First-principles data

Crystal, Space group, System, Functional, Surface energy [J/m2]
(100) tetragonal CeCoGe surface, "P4/nmm, no. 129", slab thickness = 4.1 Å, SevenNet-l3i5 (machine-learned potential), 0.96